Simulation summary

According to HSE, Pb3ZrTi2O9 (space group Pmm2) (+1% biaxial strain in the (001) plane) has a calculated direct band gap of 3.619 eV.

At the PW91 level, BrCd4PTe2 (space group #25) (+2.4% uniaxial strain along [100]) shows a calculated direct band gap of 0.411 eV.

At the PBE0 level, Ba4Nb2O9 (space group #176) shows a calculated direct band gap of 5.948 eV.

According to GW (G₀W₀@LDA), Na2O (space group #225) (+0.8% biaxial strain in the (110) plane) has a calculated direct band gap of 3.981 eV.

At the HSE06@PBE level, Ca2HN (space group #164) (on the lattice of Ca2NF) shows a calculated direct band gap of 3.001 eV.

According to PBE+D3(BJ), a two-dimensional crystal of Bi2Te3 (+1% biaxial strain in its plane) has a calculated direct band gap of 1.380 eV.

At the SCAN level, Cd3HgS6Zn2 (space group #8) shows a calculated direct band gap of 1.258 eV.

At the r2SCAN+rVV10 level, Ge4Si3Sn (space group #215) (-0.75% biaxial strain in the (111) plane) shows a calculated direct band gap of 0.431 eV.

According to HSE, AuO2Sc (space group #194) (+3% biaxial strain in the (0001) plane) (remark: doubtful: the step to a band edge, which was taken from another method's bands, may not hold here) has a calculated direct band gap of 3.290 eV.

According to DFT-LDA, GaAlSe3 (space group R-3) (remark: doubtful: the gap is so narrow that the bands may be crossed or inverted) has a calculated direct band gap of 0.247 eV.

According to PBEsol0, marcasite-type P2Ru has a calculated direct band gap of 2.485 eV.

At the HSE06@PBE level, AgGaHg2S4 (space group #31) shows a calculated direct band gap of 1.280 eV.